Simulation summary

[r²SCAN] NaBC7 (space group Pm): weighted surface energy of the Wulff shape = 0.68 J m⁻², fractional area of the dominant set of symmetry-equivalent faces on the Wulff polyhedron = 82 %, particle flatness (Wulff model) = 9.79
[r²SCAN] Hf6SnO13 (space group P-1): weighted surface energy of the Wulff shape = 0.53 J m⁻², fractional area of the dominant set of symmetry-equivalent faces on the Wulff polyhedron = 71 %, particle flatness (Wulff model) = 4.91, elongation of the Wulff shape = 1.12, sphericity (Wulff construction) = 0.60, 5 nm particle formation energy = -3.428 eV/atom
[r2SCAN+rVV10] Sc2Se3 (space group Fddd): weighted surface energy of the Wulff shape = 0.63 J m⁻², fractional area of the dominant set of symmetry-equivalent faces on the Wulff polyhedron = 47 %, particle flatness (Wulff model) = 1.14, elongation of the Wulff shape = 1.05, sphericity (Wulff construction) = 0.85, 5 nm particle formation energy = -1.844 eV/atom
[r2SCAN+rVV10] Ta4SeS (space group P4mm): weighted surface energy of the Wulff shape = 0.72 J m⁻², fractional area of the dominant set of symmetry-equivalent faces on the Wulff polyhedron = 73 %, particle flatness (Wulff model) = 5.64, elongation of the Wulff shape = 1, sphericity (Wulff construction) = 0.59, 5 nm particle formation energy = -0.447 eV/atom